With an optimally tuned hybrid, we obtain for Nd2O5PdPt (P4_1) (remark: 4f levels left out) a computed E_gap of 3.08 eV.

Calculations on AlTe (P6_3/mmc) (temperature: 600, bands: hse06, carriers: holes, doping: 19) with phonons at Γ and the response to a field (r²SCAN+rVV10) yield a total (electronic + ionic) dielectric constant passed to AMSET of 8.5 and a polar phonon effective energy ħω_eff of 36 meV.

Calculations on Au2MgSc (Fm-3m) with DFT (r2SCAN) yield a r2SCAN resistivity of a square wire of width 8 nm at 300 K of 18.0 uOhm cm.

With r²SCAN+rVV10, we obtain for AlAs3In4Li2Se4 (Cmc2_1) a modulus of elasticity in shear of 20 GPa and an E of 52 GPa.

Calculations on the (110) surface of Fe2CoRh (Fm-3m) with DFT (r2SCAN) yield a specific surface energy of 2.27 J/m2.

Calculations on CaDyTe2 (P4/mmm) with DFT (r2SCAN) yield a spectral width of the hyperbolic region of 0.00 eV, a C* of 24, a L* colour parameter of 38, an a* of 1, a b* of -24 and a minimum plasma energy over polarizations of 4.18 eV.

Calculations on Cu3In9Se14 (P1) (temperature: 300) with Boltzmann equation in r²SCAN yield a directionally averaged lattice contribution to the thermal conductivity at 300 K (DFT, r2SCAN) of 1.49 W/mK, a r2SCAN BTE phonon thermal conductivity κph in the direction of poorest heat conduction at 300 K of 1.36 W/mK, a max-to-min anisotropy ratio of the phonon thermal conductivity at 300 K from r²SCAN BTE calculations of 1.19, a mean phonon Γ/ω at 300 K (r2SCAN BTE) of 2.67 % and a coherence fraction κC/(κP + κC) at 300 K from r2SCAN BTE calculations of 8.26 %.

Calculations on AsTa (P-6m2) (wavelength: 1240, thickness: 10) with r²SCAN+rVV10 yield a minimum plasma energy over polarizations of 1.68 eV, an intermediate-to-maximum principal plasma frequency ratio of 0.72, a reflectance R at λ = 1240 nm of 50 %, a negative of the ratio of the real to the imaginary part of the permittivity at 1240 nm of 0.00, a L* colour parameter of 76 and an a* of 0.00.

With DFT (r2SCAN), we obtain for SiC4 (Pn-3m) a crystal density of 1.44 g cm⁻³, an energy relative to competing phases of 935 meV per atom and an energy of cohesion of 6.21 eV per atom.

With DFT (r2SCAN), we obtain for B24H4La3Sr2 (I4/mmm) a polarization-dependent reflectance difference (633 nm) of 5 points, a ⟨ε2^inter⟩ (λ = 800–2500 nm) of 10.5, a mean absorption cross section per unit volume of a small sphere in water at wavelengths from 700 to 1350 nm of 24.1 μm² per μm³ and a mean absorption cross section per unit volume of a small sphere in water at wavelengths from 400 to 700 nm of 7.1 μm² per μm³.

With r²SCAN+rVV10 with independent particles and G0W0's gap, at long wavelengths, we obtain for B3KS5 (P1) (gap: G0W0, wavelength: 589, thickness: 500) an index of refraction n(λ → ∞) at the independent-particle level of 2.03 and an independent-particle birefringence Δn in the long-wavelength limit of 0.276.

Calculations on Mg4N12P6Te (R3m) with hybrid DFT (HSE06) yield a computed minimum direct energy gap of 5.46 eV.